First-principles data

RuGe2 (C2/m), (10-1) surface | r²SCAN | surface energy 1.11 J/m^2